First-principles data

At the DFT-PBEsol level, cubic perovskite barium titanium oxide (+1.5% shear strain between [001] and [110]) shows a calculated band gap of 1.75 eV. When unstrained BaTiO3 (Pm-3m) is measured, the band gap is 3.41 eV (thermal gap from high-temperature equilibrium conductivity (above 600 C), conductivity minimum vs PO2).
According to DFT-HSE06, Pb2Zn2S3Te (Amm2) (on the lattice of Pb2Cd2S3Te) has a calculated band gap of 1.40 eV.
At the SCAN level, Ba<sub>2</sub>Pd<sub>4</sub>Zn<sub>3</sub>Ga (P-4m2, No. 115) shows a calculated band gap of 0.00 eV.
According to optPBE-vdW, palladium diselenide (PdSe<sub>2</sub>) (P2<sub>1</sub>/c, No. 14) (-3% biaxial strain in the (010) plane) has a calculated band gap of 0.26 eV. Measurements on PdSe2 (orthorhombic, Pbca) find a band gap of 0.4 eV (polycrystal, thermal gap, p-type).
According to DFT-r2SCAN, ordered Ga<sub>0.5</sub>Al<sub>0.5</sub>N (P3m1, No. 156) (P3m1 order with 50% unlike pairs) has a calculated band gap of 3.38 eV.
At the r2SCAN+D3(BJ) level, ordered HfSe<sub>1.8</sub>Te<sub>0.2</sub> (P3m1, No. 156) (+2% biaxial strain in the (0001) plane) (remark: doubtful: the gap is so narrow that the bands may be crossed or inverted) shows a calculated band gap of 0.08 eV.
At the WC level, Mg2CdZnO4 (Pm) (-0.8% uniaxial strain along [100]) shows a calculated band gap of 1.42 eV.
According to optB86b-vdW, InMnVBr<sub>6</sub> (P312, No. 149) has a calculated band gap of 0.00 eV.
At the SCAN level, NbB<sub>4</sub> (Immm, No. 71) shows a calculated band gap of 0.00 eV.
At the DD-RSH-CAM level, C<sub>4</sub>H<sub>12</sub>Ag<sub>2</sub>N<sub>4</sub>O<sub>8</sub>Pt (P2<sub>1</sub>/c, No. 14) (at 2 GPa) shows a calculated band gap of 4.67 eV.
According to r2SCAN+rVV10, SnSb<sub>2</sub>Te<sub>4</sub> (R-3m, No. 166) (at 1.5 GPa) has a calculated band gap of 0.19 eV.
According to r2SCAN+D3(BJ)-ATM, V2Al (Cmcm) has a calculated band gap of 0.00 eV.